DFT results

PBEsol ΔSCF on r2SCAN+rVV10 geometries predicts that a C atom (bonded to 3 H and Al; C-Al 1.94 Å) of intact adsorbed AlMe3 on amorphous HfO2 with 6.7 F per nm² (coverage 0.84 per nm²) (remark: its lab check passed, but had no case like this; one small patch, and a learned potential made the glass; the surface is metastable, as it has a lower form) has a core-level C 1s binding energy (from the vacuum level of the adsorbate-free surface, calibrated to one measured line) of 288.38 eV.

r2SCAN ΔSCF on r2SCAN+rVV10 geometries predicts that a C atom (bonded to 3 H and Si; one of 3 alike) of intact adsorbed SiMe3(NMe2) on bare anatase TiO2(101) (coverage 0.86 per nm²) (remark: its lab check passed, but had no case like this) has a core-level C 1s binding energy (from the vacuum level of the adsorbate-free surface, calibrated to one measured line) of 289.82 eV.

PBEsol ΔSCF on r2SCAN+rVV10 geometries predicts that a C atom (in C6H15O6Si; bonded to 3 H and C; one of 3 alike) of the adsorbed product of the step O-Si(OEt)3* + O3 → O-Si(OEt)2(OCHMe-OOOH)* (earlier: Si(OEt)4 binds at O-H and loses OEt as EtOH) on α-cristobalite SiO₂ (101) with silanol number α_OH = 4.9 nm⁻² (single silanols) (θ = 0.61 nm⁻²) (remark: its lab check passed, but had no case like this; the product may have lower forms) has a core-level C 1s binding energy (from the vacuum level of the adsorbate-free surface, calibrated to one measured line) of 290.72 eV.

PBEsol ΔSCF on r2SCAN+rVV10 geometries gives a C atom (in C5H4; bonded to 2 C, and to 2 Cu of the surface) of the adsorbed product of the step C5H5* → C5H4* + H* (earlier: Cp is adsorbed alone) on clean (111) surface of copper (θ = 1.14 nm⁻²) (remark: its lab check passed, but had no case like this; the product may have lower forms) a core-level C 1s binding energy (from the Fermi level, calibrated to one measured line) of 283.34 eV.